Simulation summary

Calculations on gaseous AsH2Br⁺ (doublet, cation of: bromoarsine) with ωB97X-D3(BJ) yield a stockholder (Hirshfeld) charge on As of 0.56 e, a Hirshfeld atomic charge of each H of 0.10 e, a stockholder (Hirshfeld) charge on Br of 0.24 e, a Hirshfeld atomic spin population of arsenic of 0.64, a Hirshfeld spin population per H atom of 0.06 and a Hirshfeld atomic spin population of bromine of 0.25.
Calculations on gaseous AsF2Br⁻ (doublet, anion of: bromodifluoroarsine) with ωB97X-D3(BJ) yield a stockholder (Hirshfeld) charge on As of 0.18 e, a lowest Hirshfeld partial charge on any F atom of -0.33 e, a most positive Hirshfeld charge on a single F atom of -0.24 e, a stockholder (Hirshfeld) charge on Br of -0.61 e, a Hirshfeld atomic spin population of arsenic of 0.83 and a min. Hirshfeld spin on one F atom of 0.06.
Calculations on gaseous AsOBr2⁺ (singlet, rearranged, cation of: dibromooxoarsenic) with ωB97X-D3(BJ) yield a stockholder (Hirshfeld) charge on As of 0.71 e, a stockholder (Hirshfeld) charge on O of -0.16 e, a lowest Hirshfeld partial charge on any Br atom of 0.17 e and a most positive Hirshfeld charge on a single Br atom of 0.28 e.
With ωB97X-D3(BJ), we obtain for gaseous AsBr⁻ (doublet, anion of: arsenic monobromide) a stockholder (Hirshfeld) charge on As of -0.61 e, a stockholder (Hirshfeld) charge on Br of -0.39 e, a Hirshfeld atomic spin population of arsenic of 0.92 and a Hirshfeld atomic spin population of bromine of 0.08.
With ωB97X-D3(BJ), we obtain for gaseous As(SiH3)3 (name: tris(silyl)arsine) a stockholder (Hirshfeld) charge on As of -0.10 e and a Hirshfeld charge on each silyl ligand of 0.03 e.
Calculations on gaseous AsHCl2⁻ (doublet, anion of: dichloroarsine) with ωB97X-D3(BJ) yield a stockholder (Hirshfeld) charge on As of 0.02 e, a stockholder (Hirshfeld) charge on H of -0.04 e, a Hirshfeld atomic charge of each Cl of -0.49 e, a Hirshfeld atomic spin population of arsenic of 0.85, a Hirshfeld atomic spin population of hydrogen of 0.02 and a Hirshfeld spin population per Cl atom of 0.06.
Calculations on gaseous AsOBr (name: bromooxoarsenic) with ωB97X-D3(BJ) yield a stockholder (Hirshfeld) charge on As of 0.47 e, a stockholder (Hirshfeld) charge on O of -0.34 e and a stockholder (Hirshfeld) charge on Br of -0.13 e.
Calculations on gaseous AsHI (name: hydridoiodoarsenic) with ωB97X-D3(BJ) yield a stockholder (Hirshfeld) charge on As of 0.10 e, a stockholder (Hirshfeld) charge on H of -0.02 e, a stockholder (Hirshfeld) charge on I of -0.08 e, a Hirshfeld atomic spin population of arsenic of 0.84, a Hirshfeld atomic spin population of hydrogen of 0.02 and a Hirshfeld atomic spin population of iodine of 0.14.
With ωB97X-D3(BJ), we obtain for gaseous As(NCO)3⁻ (doublet, anion of: tris(isocyanato)arsine) a stockholder (Hirshfeld) charge on As of 0.35 e, a least positive Hirshfeld charge on one isocyanato ligand of -0.56 e, a most positive Hirshfeld charge on one isocyanato ligand of -0.29 e, a Hirshfeld atomic spin population of arsenic of 0.75, a lowest Hirshfeld spin population on one isocyanato ligand of 0.06 and a highest Hirshfeld spin population on one isocyanato ligand of 0.11.
With ωB97X-D3(BJ), we obtain for gaseous AsH2⁻ (singlet, anion of: arsenic dihydride) a stockholder (Hirshfeld) charge on As of -0.78 e and a Hirshfeld atomic charge of each H of -0.11 e.
Calculations on gaseous AsH2(SiH3)⁻ (doublet, anion of: (silyl)arsine) with ωB97X-D3(BJ) (remark: the ion is at best metastable) yield a stockholder (Hirshfeld) charge on As of -0.30 e, a net Hirshfeld charge on each monatomic H ligand of the central As of -0.06 e, a summed Hirshfeld charge of the atoms in the silyl ligand of -0.57 e, a Hirshfeld atomic spin population of arsenic of 0.39, a Hirshfeld spin population ρ_spin of each single-atom H substituent on the central As of 0.01 and a Hirshfeld ρ_spin(SiH₃) of 0.59.
Calculations on gaseous AsCl2 (name: arsenic dichloride) with ωB97X-D3(BJ) yield a stockholder (Hirshfeld) charge on As of 0.25 e, a Hirshfeld atomic charge of each Cl of -0.13 e, a Hirshfeld atomic spin population of arsenic of 0.80 and a Hirshfeld spin population per Cl atom of 0.10.